First-principles data

Task: estimate the DFT-LDA result for the (1 0 0) surface of PtNiSi2 (Pmn2_1, no. 31) (7.0 Å film) (remark: doubtful: it includes the strain energy of another functional's geometry).
Answer: surface energy 2.11 J/m²